First-principles data

CdZnTe2 (space group P3m1) / r2SCAN / calculated band gap 1.26 eV
Nb2MoRh (space group Fm-3m) / HSE06 / calculated band gap 0.00 eV
TaGeSb (space group P4/nmm) / HISS / calculated band gap 0.00 eV
Sn3S2Se4 (space group P-3m1) / r2SCAN / calculated band gap 1.02 eV
W3NbSi2C6 (space group P3m1) / HSE06 / calculated band gap 0.00 eV
ScCu3Ga2O6 (space group P-3m1) / HISS / calculated band gap 3.37 eV
Ta2MnFeRu4 (space group I4/mmm) / WC / calculated band gap 0.00 eV
CaNi4O8 (space group R-3m), +1.5% biaxial strain in the (0001) plane, other dimensions held / HSE06 / calculated band gap 1.55 eV
TiZn2Si (space group P4/mmm), -1% biaxial strain in the (001) plane / HSEsol / calculated band gap 0.00 eV
HfRuVN3 (space group Imm2), on the lattice of HfTiVN3 / HSE06 (remark: doubtful: the cell isn't fully relaxed) / calculated band gap 0.00 eV
GaAlAsBi (space group P3m1) / HSE06 / calculated band gap 0.00 eV
V2O5 (space group P-1) / HISS (remark: doubtful: it relaxed to a cell whose proportions differ from the given one's by over 8%) / calculated band gap 4.37 eV [observed: V2O5 (Pmmn): band gap 2.1 eV]
HfSnS4 (space group P-3m1) / DD-RSH-CAM / calculated band gap 2.17 eV
Pb5SSe2Te2 (space group R3m) / HSE06 / calculated band gap 0.77 eV
InSbS3 (space group Cmc21), on the lattice of InSbSe3 / r2SCAN+D3(BJ) / calculated band gap 0.82 eV
TiAuZnGa (space group Pmmm) / LDA / calculated band gap 0.00 eV